First-principles data

Compound; Space group; Case; Theory; Remark; Result
layered-hexagonal Al0.75Sc0.25N (constrained flat) with O at a 6.25% anion-site fraction and cation vacancies at a 2.08% cation-site fraction for charge balance; -; lattice-matched in plane to wurtzite (0001), biaxially strained by -1%, one SQS supercell (Al35Sc12N45O3); r²SCAN+rVV10; -; "mean Bader charge of Al 2.52 e; mean Bader charge of Sc 1.86 e; mean Bader charge of N -2.35 e; mean Bader charge of O -1.60 e"
amorphous Ga-Zn oxide (Ga:Zn = 2:1); -; "O atom (bonded to 2 Ga and 1 Zn; 3.39 Å from the defect) at interstitial H (charge -1; as a hydroxyl; nearest metals Ga at 2.5 Å, Ga at 2.7 Å, Ga at 3.1 Å, Ga at 3.3 Å and Ga at 3.3 Å)"; HSE06 on r²SCAN geometries; "such values missed their lab check; a learned potential made the glass; metals trap two of the electrons; includes a lasting rearrangement of the glass"; quadrupole coupling C_Q of ¹⁷O 5.61 MHz
monoclinic HfO2; P21/c; interstitial tungsten atom (W_i), total magnetic moment 1 μB for q = +3 and 0 μB for q = +2; HISS; -; "mass-weighted displacement ΔQ between the charge states (+3/+2) 2.60 amu^½ Å; largest displacement of an atom between the charge states (+3/+2) 0.10 Å"
alpha-quartz SiO2; P3221; Al on Si's site next to Zr on Si's site, net spin 2 μB at charge +1 and 1 μB at charge 0, in a metastable form at charge 0; hybrid DFT (HSE06); "it has rearranged away from the named sites; the same atoms are lower as another defect; the carrier changes its orbital on the way; one vibration describes it poorly; from an extrapolated curve; such barriers missed their lab check, and real ones can be far lower"; "classical capture barrier from the configuration-coordinate curves (hole capture at charge 0) 1.11 eV; Marcus capture barrier (hole capture at charge 0) 0.43 eV"